formula; space group; system; theory; remark; result
MgLaCu2; Fm-3m; +3.6% biaxial strain in the (111) plane, other dimensions held; LDA; doubtful; strain energy per atom 17.06 meV atom⁻¹
CoHfGe2; P4/nmm; +4.5% biaxial strain in the (110) plane; PET-OMat-S (machine-learned potential); -; "strain energy per atom 49.41 meV atom⁻¹; direction-averaged in-plane stress σ_ip (positive for tension) 10.19 GPa"
CdSe; R3m; -3% uniaxial strain along [1-100]; PET-MAD-S 1.6 (machine-learned potential); -; "strain energy per atom 3.517 meV atom⁻¹; stress along the uniaxial loading direction (positive for tension) -1.221 GPa"
Co4NbTa3Ge4; P-43m; +1% uniaxial strain along [110]; MACE-MPA-0+D3(BJ) (machine-learned potential); -; "strain energy per atom 0.895 meV atom⁻¹; stress along the uniaxial loading direction (positive for tension) 1.904 GPa"
IrPtSn4; P4/mmm; -1.6% biaxial strain in the (001) plane; SG4; -; "strain energy per atom 4.689 meV atom⁻¹; direction-averaged in-plane stress σ_ip (positive for tension) -2.545 GPa"
wurtzite CdS; P63mc; +1.5% biaxial strain in the (11-20) plane; MACE-MPA-0 (machine-learned potential); -; "strain energy per atom 2.686 meV atom⁻¹; direction-averaged in-plane stress σ_ip (positive for tension) 1.111 GPa"
ZrGeO4; Cmmm; -3% biaxial strain in the (001) plane; r²SCAN; -; "strain energy per atom 25.99 meV atom⁻¹; direction-averaged in-plane stress σ_ip (positive for tension) -12.89 GPa"
LaCu4In; F-43m; -2% biaxial strain in the (001) plane; PET-OMat-S (machine-learned potential); -; "strain energy per atom 4.628 meV atom⁻¹; direction-averaged in-plane stress σ_ip (positive for tension) -2.211 GPa"